Computed values

When a neutral vacancy on the Nb sublattice in hexagonal NbZrN2 in P-6m2, no. 187 (36-atom cell, chemical potentials of the pure elements) is calculated with r²SCAN, the defect formation energy is 3.37 eV. We ran r²SCAN on neutral P on the As site (site 2 of 3) in monoclinic GaAl5NP2As3 in Cm, no. 8 (36-atom cell, chemical potentials of the pure elements) and found that its defect formation energy is -0.27 eV. When a neutral vacancy on the Nb sublattice in tetragonal VNb2CN2 in I4/mmm, no. 139 (30-atom cell, chemical potentials of the pure elements) is calculated with PET-OMat-S (machine-learned potential), the defect formation energy is 1.60 eV. When a neutral vacancy on the Ag sublattice in tetragonal Ta2AgSb3 in P-4m2, no. 115 (24-atom cell, chemical potentials of the pure elements) is calculated with GGA-PBE (remark: doubtful: it includes the strain energy of another functional's geometry), the defect formation energy is -0.15 eV. We ran SevenNet-0 (machine-learned potential) on neutral In on the Ga site in trigonal GaIn2Sb3 in P3m1, no. 156 (24-atom cell, chemical potentials of the pure elements) and found that its defect formation energy is 0.01 eV. We ran SevenNet-l3i5 (machine-learned potential) on a neutral vacancy on the Co sublattice in B20 CoGe (Co-rich environment, 32 atoms per supercell) and found that its defect formation energy is 0.68 eV. We ran rSCAN on a neutral vacancy on the P sublattice in cubic ordered GaAs0.75P0.25 in P-43m, no. 215 (32-atom cell, chemical potentials of the pure elements) (remark: doubtful: it includes the strain energy of another functional's geometry) and found that its defect formation energy is 3.99 eV. When a neutral vacancy on the Ge sublattice (site 1 of 2) in tetragonal ordered Ge2.5Si0.5N4 in I-4, no. 82 (28-atom cell, chemical potentials of the pure elements) is calculated with GGA-PBE, the defect formation energy is 7.74 eV. We ran SevenNet-l3i5 (machine-learned potential) on a neutral vacancy on the Fe sublattice in L10 FeNi in P4/mmm, no. 123 (Fe-rich environment, 32 atoms per supercell) and found that its defect formation energy is 1.37 eV. When a neutral Nb vacancy in A15 Nb3Ga in Pm-3n (32-atom cell, Nb-rich) is calculated with r²SCAN+SOC (remark: doubtful: it includes the strain energy of another functional's geometry), the defect formation energy is 1.94 eV. We ran GGA-PBEsol on neutral W on the Ta site (site 1 of 2) in orthorhombic ordered TaW0.5Mo0.5C2 in Amm2, no. 38 (24-atom cell, chemical potentials of the pure elements) and found that its defect formation energy is 0.03 eV. We ran LAK on a neutral vacancy on the Cs sublattice in trigonal NbCs2F6 in P-3m1, no. 164 (27-atom cell, chemical potentials of the pure elements) (remark: doubtful: it includes the strain energy of another functional's geometry) and found that its defect formation energy is 2.22 eV. When a neutral H interstitial in Mg6SiGe2 in Immm (36-atom cell, from the pure elements) is calculated with r²SCAN (remark: doubtful: it includes the strain energy of another functional's geometry), the defect formation energy is 1.17 eV. We ran r²SCAN+D3(BJ)-ATM on a neutral S vacancy (site 2 of 4) in WMo2VS8 in Imm2 (24-atom cell, from the pure elements) (remark: doubtful: it includes the strain energy of another functional's geometry) and found that its defect formation energy is 2.77 eV. When a neutral Zr interstitial in ZrCuSi2 in P4/nmm (32-atom cell, from the pure elements) is calculated with PET-OMAD-S (machine-learned potential), the defect formation energy is 2.46 eV. When a neutral vacancy on the Na sublattice (site 1 of 2) in orthorhombic ordered K0.2Na0.8Cl in Immm, no. 71 (30-atom cell, chemical potentials of the pure elements) is calculated with GGA-PBEsol, the defect formation energy is 4.86 eV.